Computed values

compound; case; method; remark; result
SiO₂/Si(110); "Si dangling bond (backed by two O and one Si) with Sb in place of the Si (charge 0; 1.7 Å into the amorphous SiO2 from the interface; nearest its centre are Sb at 0.0 Å, O at 1.9 Å and O at 1.9 Å) in a stack"; PBEsol on HSE06 geometries; "atoms' shifts narrowly missed their lab check; one small model of the interface"; "change in initial-state Si 2p binding energy caused by the defect at one atom 3.6 Å from its centre 0.01 eV; change in initial-state Si 2p binding energy caused by the defect at one atom 3.7 Å from its centre 0.00 eV; change in initial-state O 1s binding energy caused by the defect at one atom 3.8 Å from its centre 0.06 eV; change in initial-state Si 2p binding energy caused by the defect at one atom 3.8 Å from its centre 0.07 eV; defect-induced ΔE_B(O 1s) (initial state, averaged over 3 atoms 4.0 Å from the defect center) -0.07 eV; change in initial-state O 1s binding energy caused by the defect at one atom 4.1 Å from its centre 0.07 eV"
B3 AlAs; vacant Al site, total magnetization (μB): 3 for q = 0, 2 for q = -1; HSE06 + one-dimensional multiphonon theory; "the spin is unsure; the carrier changes its orbital on the way; from an extrapolated curve; other routes probably dominate; such values missed their lab check badly, and real capture can be far faster"; "direct nonradiative multiphonon hole capture cross section at T = 300 K, initial charge state -1 4.4e-17 cm²; direct nonradiative multiphonon hole capture cross section at T = 150 K, initial charge state -1 1.8e-18 cm²; direct nonradiative multiphonon hole capture cross section at T = 450 K, initial charge state -1 2.9e-16 cm²; C_p (300 K, direct multiphonon capture, defect charge q = -1 before capture) 5.3e-10 cm³/s; E_a(σ_p) near 300 K, q = -1 before capture 0.13 eV"
diamond-cubic Ge; H–C defect pair (Hᵢ–C_Ge), at the measured lattice, charge 0, spin 1/2, about C3v symmetry, nucleus: H with 1 C at 1.11 Å, part of the defect, 2.17 Å from the atom with the most spin; PBEsol on HSE06 geometries; -; "isotropic ¹H HFCC a_iso -8.50 MHz; electron–nuclear dipolar coupling A_dip of ¹H (A∥ = A_iso + 2A_dip) 13.4 MHz; net spin within the atom's Voronoi cell 0.109 electrons"
Ga vacancy near the interface of Al₂O₃ on In₀.₅Ga₀.₅As(001) with As surface termination; d = 5.4 Å into In₀.₅Ga₀.₅As, interface 1: upper As-term. In₀.₅Ga₀.₅As(001)/Al₂O₃; r2SCAN meta-GGA; "one site in one model; one charge is only metastable; the same calculation in HSE06 missed its lab check"; "trap energy E_T − E_V for the -1/-2 transition, with respect to the In₀.₅Ga₀.₅As valence band 0.27 eV; trap energy E_T − E_V for the -2/-3 transition, with respect to the In₀.₅Ga₀.₅As valence band 0.35 eV"
subsurface hydrogen occupying an interstitial position in Pd(111); H adlayer at 10.1 at./nm² (6 at./cell), most weakly held atom buried at its energetically preferred site 2.15–4.3 Å down, rest of the layer still on the surface; rev-vdW-DF2; -; "perpendicular height of hydrogen measured from the outermost atoms of the clean surface -3.30 Å; d_min(H–Pd) 1.93 Å; nearest-neighbor H–H distance between this atom and the rest of the layer 4.50 Å; Bader charge on H -0.01 e"
gaseous SiEt2; name: diethylsilicon; G0W0@ωB97X-D3(BJ)//ωB97X-D3(BJ); not checked against measurements; "IE of occupied level 11, numbered from the top with degenerate levels merged 20.8 eV; IE of occupied level 12, numbered from the top with degenerate levels merged 24.1 eV"
the reaction TaI5* → TaI4* + I* on Si-terminated TaSi2(10-12) precovered with 7.9 Cl per nm²; 1.53 nm² cell; RPBE//rev-vdW-DF2; "the surface itself rearranges; counts from the reactant's rearranged layer; the top may be too high, as its layer is in a higher form than the reactant's; may include a further rebuilding of the surface; the clean surface was searched harder than the layer; only an estimate, as no saddle converged; it binds differently on the clean surface; the clean surface's value is doubtful"; transition-state energy relative to that on the clean surface, both referenced to the gas phase 2.08 eV
V_N with H added near the fully strained Al₀.₂₅Ga₀.₇₅N/GaN(0001) interface; 1.0 Å into the Al0.25Ga0.75N from interface 1, the Ga face, (0001), of GaN against Al0.25Ga0.75N; HSE06 hybrid DFT; "one site in one model; the passivant doesn't stay bonded at the defect; not checked against measurements"; passivation energy referenced to molecular H₂ (negative = exothermic, E_F at mid-gap of GaN) 0.14 eV